optB86b-vdW run on bilayer of GaSe-type GaInS2 (S-Ga-In-S from the bottom) on HfSe2 in AbC BccB stacking, sites lettered from the bottom, anions in capitals, strained to a common lattice (remark: not checked against measurements) finished: ΔV (top vacuum − bottom vacuum) = -372.8 mV, interlayer C-mode frequency (rigid-layer approximation) = 11.2 cm-1, out-of-plane rigid-layer mode frequency = 27.5 cm-1